Calculated properties

GGA-PBE gives InGaAl2O6 (R3) a conduction-band effective mass of 0.28 m₀. GLLB-SC predicts that ZrSn3C4 (P-43m) has a conduction-band effective mass of 0.42 m₀. RPBE predicts that ordered GaAl$_{0.5}$In$_{0.5}$O$_{3}$ (R3) has a conduction-band effective mass of 0.24 m₀. PBEsol+D3(BJ) predicts that a 2D sheet of 1T-SnS$_{2}$ (1 layer) has a conduction-band effective mass of 0.37 m₀. GGA-PBEsol predicts that ordered TiCoSb$_{0.25}$As$_{0.75}$ (P$\bar{4}$3m) has a conduction-band effective mass of 3.02 m₀. GLLB-SC predicts that ordered BiSbS$_{1.5}$Te$_{0.75}$Se$_{0.75}$ (Pm) has a conduction-band effective mass of 0.23 m₀. WC gives ordered Si$_{0.5}$Ge$_{0.5}$C$_{2}$N$_{4}$ (P$\bar{4}$3m) a conduction-band effective mass of 1.13 m₀. r²SCAN gives CdZn3Se2Te2 (Cmm2) a conduction-band effective mass of 0.11 m₀. r²SCAN gives Hf$_{2}$CoCuGe$_{2}$ (R3m) a conduction-band effective mass of 0.50 m₀. GGA-PBEsol predicts that LaYV$_{2}$O$_{8}$ (I$\bar{4}$m2) has a conduction-band effective mass of 1.14 m₀. GGA-PBE gives a sheet of Hf3ZrSSe7 (Cm) (2 layers) a conduction-band effective mass of 0.32 m₀. AM05 gives La$_{3}$ScO$_{6}$ (R3) a conduction-band effective mass of 0.83 m₀.